one Hf atom replacing In in the vicinity of the bixbyite-type In2O3(001)/amorphous Al2O3 interface, 3.7 Å into the bixbyite In2O3 from interface 1; TASK (remark: one site in one model; shallow levels aren't counted); energetically favoured charge state throughout the energy gap of In2O3 in the bixbyite structure: 1 e